DFT results

r2SCANh gives triclinic Be8Ge8BiP15 (P1) a formation energy from the elements of -0.28 eV per atom.